DFT results

Q: What does r²SCAN+rVV10 give for a surface Zr atom (bonded to 6 O, and to Cl of the adsorbate; 1.7 Å below the adsorbate-free surface's top heavy atom; one of 2 alike) beside intact adsorbed SiCl4 on hydroxylated monoclinic ZrO2(-111) surface (4.5 bridging OH/nm²) (adsorbed at an areal density of 0.75/nm²) (remark: partly dissociated, with a bond stretched by over 18%; a bond of the surface opens)?
A: The smallest bonded Zr–O distance is 2.00 Å, the largest bond length d(Zr–O) is 2.28 Å and the Zr–Cl bond length to the adsorbate is 2.67 Å.